Calculated properties

Crystal  System  Functional  Remark  Result
amorphous In-Ga-Zn-O (In:Ga:Zn = 2:1:3)  O atom (bonded to 2 In and 2 Zn; 3.08 Å from the defect) at an O vacancy holding one H (charge -1; as H on metal; the missing O was bonded to 2 In and 1 Ga; nearest metals In at 1.9 Å, Ga at 1.9 Å, In at 2.4 Å, Zn at 2.6 Å and Zn at 3.3 Å)  r²SCAN  such values missed their lab check; a learned potential made the glass; it may ionize in a larger cell; metals trap two of the electrons, and in HSE06 such forms are almost never as stable as charge +1  ¹⁷O quadrupolar coupling constant C_Q 2.77 MHz; electric-field-gradient (EFG) asymmetry η 0.21
a-In-Zn-O (cation ratio In:Zn = 2:1)  O atom (bonded to 3 In and 1 Zn; 2.91 Å from the defect) at interstitial H (charge +1; as a hydroxyl; nearest metals In at 2.6 Å, In at 2.6 Å, In at 2.9 Å, In at 3.4 Å and In at 3.5 Å)  LAK on r2SCAN geometries  such values missed their lab check; a learned potential made the glass  ¹⁷O quadrupolar coupling constant C_Q 2.84 MHz
a-In-Zn-O (cation ratio In:Zn = 1:2)  O atom (bonded to 1 In and 3 Zn; 2.30 Å from the defect) at interstitial H (charge -1; as H on metal; nearest metals In at 1.8 Å, Zn at 1.9 Å, Zn at 2.1 Å, In at 2.9 Å and In at 2.9 Å)  LAK on r2SCAN geometries  such values missed their lab check; a learned potential made the glass; usually not the lowest form at this charge  ¹⁷O quadrupolar coupling constant C_Q -2.96 MHz
a-Ga-Zn-O (cation ratio Ga:Zn = 2:1)  O atom (bonded to 2 Ga and 1 Zn; 2.45 Å from the defect) at an O vacancy with one H 3.0 Å away (charge -1; as H on metal; the missing O was bonded to 2 Ga and 2 Zn; the metals nearest to the vacant site are Ga at 1.1 Å, Ga at 1.7 Å, Zn at 2.5 Å, Ga at 3.2 Å and Zn at 3.4 Å)  HSE06 on r2SCAN geometries  such values missed their lab check; a learned potential made the glass; metals trap two of the electrons; includes a lasting rearrangement of the glass  ¹⁷O quadrupolar coupling constant C_Q 5.12 MHz
amorphous In-Ga-Zn-O (In:Ga:Zn = 1:3:2)  O atom (bonded to 1 In and 2 Zn at 1.88 to 2.07 Å), quenched, defect-free, sample ID 8  r2SCAN with semicore states  such values missed their lab check; a learned potential made the glass  ¹⁷O quadrupolar coupling constant C_Q 5.42 MHz
a-In-Ga-O (cation ratio In:Ga = 1:5)  O atom (bonded to 3 Ga at 1.80 to 2.10 Å), quenched, defect-free, sample ID 4  LAK on r2SCAN geometries  such values missed their lab check; a learned potential made the glass; the sign means little, as η is near 1  ¹⁷O quadrupolar coupling constant C_Q 4.53 MHz
amorphous In-Ga-Zn oxide (In:Ga:Zn = 1:1:4)  O atom (bonded to 2 In and 2 Zn; 3.18 Å from the defect) at an O vacancy with one H 3.8 Å away (charge -1; as H on metal; the missing O was bonded to 1 In, 1 Ga and 2 Zn; the metals nearest to the vacant site are Zn at 1.6 Å, In at 1.6 Å, Zn at 2.1 Å, Zn at 2.4 Å and Ga at 2.9 Å)  r²SCAN  such values missed their lab check; a learned potential made the glass; it may ionize in a larger cell; metals trap two of the electrons, and in HSE06 such forms are almost never as stable as charge +1  ¹⁷O quadrupolar coupling constant C_Q 4.72 MHz; electric-field-gradient (EFG) asymmetry η 0.04
a-Ga-Zn-O (cation ratio Ga:Zn = 5:1)  O atom (bonded to 2 Ga and 1 Zn; 3.26 Å from the defect) at interstitial H (charge +1; as a hydroxyl; nearest metals Ga at 2.4 Å, Ga at 2.4 Å, Ga at 2.8 Å, Ga at 3.0 Å and Ga at 3.1 Å)  r²SCAN  such values missed their lab check; a learned potential made the glass  ¹⁷O quadrupolar coupling constant C_Q 4.42 MHz; electric-field-gradient (EFG) asymmetry η 0.80
a-Ga-Zn-O (cation ratio Ga:Zn = 1:1)  O atom (of a hydroxyl; neighbours Ga at 1.88 Å (which has 5 O), Zn at 2.12 Å (4 O); H at 0.970 Å; 0.97 Å from the defect) at interstitial H (charge +1; as a hydroxyl; nearest metals Ga at 2.4 Å, Zn at 2.7 Å, Ga at 2.8 Å, Zn at 2.8 Å and Ga at 3.4 Å)  LAK on r2SCAN geometries  such values missed their lab check; a learned potential made the glass; the sign means little, as η is near 1  ¹⁷O quadrupolar coupling constant C_Q -7.01 MHz; electric-field-gradient (EFG) asymmetry η 0.99
amorphous In-Ga-Zn-O (In:Ga:Zn = 1:1:2)  O atom (bonded to 2 In and 2 Zn at 1.97 to 2.16 Å), quenched, defect-free, sample ID 7  r2SCAN with semicore states  such values missed their lab check; a learned potential made the glass; the sign means little, as η is near 1  ¹⁷O quadrupolar coupling constant C_Q -3.01 MHz
amorphous Ga2O3  O atom (bonded to 3 Ga at 1.78 to 2.00 Å), quenched, defect-free, sample ID 5  LAK on r2SCAN geometries  such values missed their lab check; a learned potential made the glass  ¹⁷O quadrupolar coupling constant C_Q 5.02 MHz
amorphous In-Ga-Zn oxide (In:Ga:Zn = 2:1:2)  O atom (bonded to 1 In, 1 Ga and 1 Zn; 2.76 Å from the defect) at an O vacancy (charge +2; the missing O was bonded to 1 In, 1 Ga and 1 Zn; nearest metals Ga at 1.9 Å, Zn at 2.0 Å, In at 2.6 Å, Ga at 3.3 Å and Ga at 3.3 Å)  r²SCAN  such values missed their lab check; a learned potential made the glass; includes a lasting rearrangement of the glass  ¹⁷O quadrupolar coupling constant C_Q 5.05 MHz; electric-field-gradient (EFG) asymmetry η 0.44